Simulation summary

DFT-PBEsol predicts that the band of the bend of OH bonded to two Al (the highest in wavenumber of 3 such; one mode per cell) at the reacting site before the step O-SiMe3* + AlMe3 → O-AlMe2* + SiMe4 (earlier: SiMe3(NMe2) binds at O-H and loses NMe2 as HNMe2) on hydroxylated α-Al2O3(0001), with 15.3 bridging OH per nm² (1.4 nm² cell) (remark: not checked against measurements; rough, from few k-points) has a sum of the two in-plane components of the infrared intensity per cell of 57 km/mol.
rev-vdW-DF2 predicts that the band of the wag of NH2 bonded to Si (mixed with the bend of NH bonded to Hf and Si; motion of the slab's own bonds; the lower in wavenumber of 2 such; one mode per cell) at the reacting site after the step N-H* + HfCl4 → N-HfCl3* + HCl on (10-10) surface of β-Si3N4 bearing 4.5 NH2 and 4.5 NH per square nanometer (lateral cell size 1.3 nm²) (remark: not checked against measurements; the product may have lower forms) has a surface-normal component of the infrared intensity per cell of 8.2 km/mol.
r2SCAN+rVV10 gives the band of the Si-O stretch of O bonded to Mo and Si (mixed with the Mo-O stretch of O bonded to Mo and Si; rock of CH3 bonded to C; one mode per cell) at the reacting site after the step O-MoCl4* + AlEt3 → O-MoEtCl3* + AlEt2Cl (earlier: MoCl5 binds at O-H and loses Cl as HCl) on OH-terminated α-cristobalite SiO2(101) with 4.9 single Si-OH groups per nm² (lateral cell size 1.6 nm²) (remark: not checked against measurements; the product may have lower forms) a surface-normal component of the infrared intensity per cell of 160 km/mol.
rev-vdW-DF2 predicts that the band of the skeletal bend at N bonded to two C and Hf (mixed with the antisymmetric Hf-N stretch of N bonded to two C and Hf; rock of CH3 bonded to N; one mode per cell) at the reacting site after the step O-H* + Hf(NMe2)4 → O-Hf(NMe2)3* + HNMe2 on MgO(111) with a bridging OH density of 13.1 nm⁻² (lateral cell size 0.9 nm²) (remark: not checked against measurements; the product may have lower forms) has a surface-normal component of the infrared intensity per cell of 12 km/mol.